Simulation summary

PBEsol predicts that La2PTe (R-3m, rhombohedral) (remark: without LO-TO splitting) has a highest zone-center phonon of 252 cm-1.